SiOCH, modeled as methylated amorphous SiO2 with 2.8 Si-CH3 and 1.4 OH per nm², reaction OH* + HexSH → C6H13S* + H2O (HexSH = hexanethiol), 1.45 nm² cell, gas at 10 Pa by transition-state theory on optB88-vdW//r2SCAN+rVV10 (remark: not checked against measurements; one patch of a glass that a learned potential made; the slab may have a lower form) -> activation energy from the local Arrhenius slope for gaseous product desorption at 250 °C 0.29 eV, lg(k_des/s⁻¹) for gaseous product desorption, T = 250 °C 11.6